DFT results

HISS gives the (111) surface of Rb2RuI6 [Fm-3m] (12.7 Å film) a largest local spin magnetic moment μ_spin of 1.887 μ_B.